compound	space group	theory	spin-splitting energy ΔE (VB) [meV]	spin-orbit-induced spin splitting in the conduction band [meV]
Mg4TeSe2S	No. 115	r2SCAN+SOC	0.00	0.00